formula & symmetry & system & functional & remark & result \\
\hline
monoclinic ordered AgAlTe1.5Se0.5 & C2 & interstitial hydrogen, growth conditions most conducive to defect formation & r2SCAN+rVV10 with HSE06 band edges & - & formation energy with Fermi level in mid gap 1.56 eV \\
double perovskite La2NiRuO6 & - & (10-1)-oriented surface, top layer 2 O, then O & r²SCAN & - & moment within spheres of topmost atoms (Ni) 1.48 μB; moment within spheres of topmost atoms (Ru) 0.98 μB \\
SiO2 & - & Fe migration by the interstitial mechanism, α-quartz, charge +1, unpaired electrons: 3 & CCSD(T) embedded in RPA+ & The program warned of embedding_open_shell_cut; this method missed its lab check & migration barrier (along [0 0 1]) 0.20 eV \\
rhombohedral PbBi2Te4 & R-3m & - & HSE & - & theoretical layer band gap 1.46 eV \\
MgFeIr4Ga2 & P4/mmm & (100) surface, ending in FeIr2Ga over MgIr2Ga & r²SCAN & - & work function 5.1 eV \\
tetragonal Sr5BiNi2O10 & I4/mmm & (101)-oriented surface, top layer Ni, then SrO & r²SCAN & - & work function 3.5 eV \\
cubic ordered AlSb0.125As0.875 & F-43m & (110)-oriented surface, top layer Al4As4, then Al4SbAs3, from the bulk band edges & HSE & - & electron affinity 3.9 eV \\
orthorhombic RbLiHfS3 & Cmcm & rubidium-on-lithium antisite, growth conditions most conducive to defect formation & r2SCAN with HSE06 band edges & further charges may be stable & formation energy with Fermi level at valence band top (charge +2) 1.50 eV; formation energy with Fermi level at valence band top (charge 0) 3.54 eV \\
monoclinic CsOH·3H2O & P21/c & cesium self-interstitial, growth conditions most conducive to defect formation & r2SCAN+rVV10 with HSE06 band edges & - & formation energy with Fermi level at valence band top (charge +1) -1.81 eV; formation energy with Fermi level at valence band top (charge 0) 4.58 eV \\
BaTa4O6 & P4/mmm & (101) surface, ending in O (out of TaO2) over TaO (out of TaO2) and BaTa & r²SCAN & - & work function 3.3 eV \\
Ge(TeO3)2 & P21/c & Al on Ge's site & r2SCAN with HSE06 band edges & - & transition level above valence band (0/-1) 1.31 eV; transition level below conduction band (0/-1) 4.06 eV \\
cubic Sr6TaO8 & Fm-3m & neutral strontium vacancy, Sr-rich chemical potentials & r²SCAN & - & formation energy 0.1 eV \\